crystal  system  method  remark  rising-edge energy at 0.25 Mb in the O K-edge absorption spectrum [eV]  O K-edge XAS centroid (528–548 eV) [eV]  1st peak energy in O K-XANES (of 2 peaks) [eV]  O K-edge absorption peak energy (2nd of 2 peaks) [eV]
amorphous GaZnO_x (Ga/Zn = 1/1)  O atom (neighbours Ga at 1.81 Å (which has 5 O), Ga at 1.84 Å (4 O), Zn at 2.06 Å (4 O)), quenched structure 3, no defects, broadening of 1 eV, energy axis shifted so the ZnO peak matches experiment  r²SCAN with half a core hole  such values missed their lab check; a learned potential made the glass  532.48  539.28  537.7  546.2